First-principles data

Within r²SCAN+D3(BJ), orthorhombic CS2 (carbon disulfide) (space group Cmce, #64) (at p = 4 GPa) (remark: doubtful) is found to have a direction-averaged hole mass mh (harmonic mean) of 0.755 mₑ.